First-principles data

1. matlockite lead chlorofluoride: r²SCAN formation energy -2.04 eV/atom [measured: formation enthalpy -534.7 kJ/mol (298 K)]
2. orthorhombic CsHgSbSe3 in Cmc21, No. 36: r²SCAN+rVV10 (remark: without LO-TO splitting) highest zone-center phonon 216 cm-1
3. stannite Cu2CdSiTe4: HSE06 with spin-orbit coupling computed band gap 1.07 eV
4. orthorhombic KBaI3 in Pnma, No. 62: r²SCAN+rVV10 magnetic moment 0.00 μB/atom
5. orthorhombic Zn2(TeO3)Br2 in Pccn, No. 56: r²SCAN+rVV10 magnetic moment 0.00 μB/atom
6. cubic Co3Si in Fm-3m, No. 225: r²SCAN volume 10.6 Å³/atom
7. SrCd4Ge3 in P4/mmm: r²SCAN formation energy -0.19 eV/atom
8. tetragonal KBi2O2F3 in P4/nmm, No. 129: r²SCAN volume 15.7 Å³/atom